DFT results

Calculations on ZrTa2Si2 in P4/mbm with MACE-MPA-0 (machine-learned potential) yield a compression modulus of 163 GPa. With PET-OMAD-S (machine-learned potential), we obtain for BeZn₄Se₅ in I-4 a compression modulus of 65 GPa. With r²SCAN, we obtain for PtSi in P63/mmc (on the lattice of PtGe) a compression modulus of 131 GPa. Calculations on Sc2CuGe3 in P-6m2 with HSE06 yield a compression modulus of 92 GPa.